First-principles data

crystal; symmetry; functional; result
monoclinic K₂LaPuO₄; P2/m, monoclinic; r2SCAN+U; magnetization M 0.00 μB per atom
Rb8Zr6GeBr20; Fm-3m; r2SCAN+rVV10; "average volume of rubidium atoms by Bader partitioning 29.1 Å3; average volume of zirconium atoms by Bader partitioning 15.0 Å3; average volume of germanium atoms by Bader partitioning 25.0 Å3; average volume of bromine atoms by Bader partitioning 39.5 Å3"
Mn2Ni4Zn2C; I4/mmm; r2SCAN meta-GGA; "EFG V_zz (C) -1.42 ×10²¹ V/m²; electric field gradient asymmetry η at the carbon nucleus 0.00"
hexagonal AgS; P6₃/mmc, hexagonal; r2SCAN meta-GGA; "lightness in the CIE L*a*b* color space 42; CIE 1976 a* coordinate 15; b* -9; chroma C* 17"
orthorhombic Y₃PdZn; Fmmm, orthorhombic; r2SCAN meta-GGA; "ρλ product along the least favorable axis 47.6 ×10⁻¹⁶ Ω m²; transport spin polarization -15 %"
tetragonal Mg₃Cu₂; P4/mbm, tetragonal; r2SCAN meta-GGA; "absorption cross section per particle volume (C_abs/V) for a small sphere immersed in water, 400 to 700 nm 9.6 μm²/μm³; absorption cross section per particle volume (C_abs/V) for a small sphere immersed in water, 700 to 1350 nm 1.4 μm²/μm³"
Ca2Ru2GeSi; P4mm; r2SCAN meta-GGA; volume 20.3 Å3/atom
orthorhombic Mg₃MnRh₄; Pmmm, orthorhombic; r2SCAN meta-GGA; g(E_F) 0.50 per eV per atom
triclinic C₅H₁₇N₂NaO₁₁P₂; P1̄, triclinic; r2SCAN+rVV10; hole mass along the a-axis 4.0 mₑ
cubic Cs₂PaUSe₆; Fm3̄m, cubic; r2SCAN+rVV10; largest magnetic moment from the spin density integrated over an atomic sphere 1.30 μ_B
tetragonal UPSe; P4/nmm, tetragonal; r2SCAN meta-GGA; "single-crystal elastic constant C11 159 GPa; single-crystal elastic constant C12 54.9 GPa; single-crystal elastic constant C13 58.7 GPa; single-crystal elastic constant C33 117 GPa; single-crystal elastic constant C44 43.1 GPa; single-crystal elastic constant C66 69.0 GPa"
orthorhombic MgTi₂O₅; Cmcm, orthorhombic; r2SCAN meta-GGA; electron effective mass m* 1.50 mₑ
trigonal CoMn₂O₆; P3̄1m, trigonal; r2SCAN+U+rVV10 shifted to the HSE06 gap; "static index of refraction (electronic only) 2.61; optical permittivity ε_opt 6.82; refractive index at 589 nm 2.84; static electronic birefringence 0.565; birefringence value (Δn) at λ = 589 nm 0.671; V_d 7.8"
tetragonal Nb₂VRu; P4/mmm, tetragonal; r2SCAN meta-GGA; "imaginary part of the interband dielectric function at 3 eV 23; imaginary part of the interband dielectric function at 5 eV 14"
monoclinic Tl₃CeSb₂Se₆; C2/m, monoclinic; r2SCAN+rVV10; magnetic moment on the cerium atom 1.02 μ_B
orthorhombic Cs₄PuBr₆; Cmce, orthorhombic; r2SCAN+U; "average volume of cesium atoms by Bader partitioning 40.2 Å3; average volume of plutonium atoms by Bader partitioning 24.9 Å3; average volume of bromine atoms by Bader partitioning 44.7 Å3"